A (11-20)-oriented surface of PbSnSSe (space group R3m) (6.3 Å film) was studied in GLLB-SC, where its calculated direct band gap equals 1.102 eV.